Within PBE0, Na$_{4}$NCl (P$\bar{6}$m2, #187) is found to have a computed smallest valence-to-conduction band gap at the same k-point of 0.653 eV.
HfW$_{3}$S$_{4}$O$_{4}$ (Cmmm, #65) (using the HfTi$_{3}$S$_{4}$O$_{4}$ cell parameters) was studied in DFT (LDA), where its electronic density of states near the Fermi level (within about 0.4 eV) equals 0.462 states/eV per atom.